Computed values

With DD-r2SCANH, we obtain for Ag$_{2}$SnGeBr$_{6}$ (R3) (-4.5% uniaxial strain along [0001]) a computed band gap of 4.38 eV.

With r2SCAN+D4, we obtain for Na$_{3}$TeF (Pm$\bar{3}$m) a volume of 20.1 Å³/atom.

With GGA-PBEsol, we obtain for Ta$_{6}$CN$_{5}$ (P$\bar{3}$1m) (remark: without LO-TO splitting) a highest zone-center phonon of 744 cm-1.

With GGA-PBEsol, we obtain for MoCu$_{2}$Al (P4mm) an elastic constant C13 of 157.8 GPa, an elastic constant C33 of 195.9 GPa, an elastic constant C44 of 128.5 GPa, a Drude plasma energy (mean over directions) of 5.121 eV, a Drude plasma energy (in the basal plane) of 5.478 eV and a Drude plasma energy (along c) of 4.319 eV.

With GGA-PBEsol, we obtain for InAl$_{2}$NAs$_{2}$ (P3m1) a volume of 20.1 Å³/atom.

Calculations on Ba$_{2}$ScVO$_{6}$ (Fm$\bar{3}$m) with PET-OMAD-S (machine-learned potential) yield a lowest optical phonon at the zone centre (negative if imaginary) of 111.8 cm⁻¹, a mean lattice thermal conductivity at 300 K of 3.823 W/(m K) and a mean lattice thermal conductivity at 300 K with a single isotope of each element of 3.828 W/(m K).

Calculations on LiSr2NS (P4/mmm) with PET-OMat-S (machine-learned potential) yield a bulk modulus of 54 GPa.

Calculations on ZrTaNb$_{2}$N$_{4}$ (P4mm) with r2SCAN+SOC yield a volume of 11.0 Å³/atom.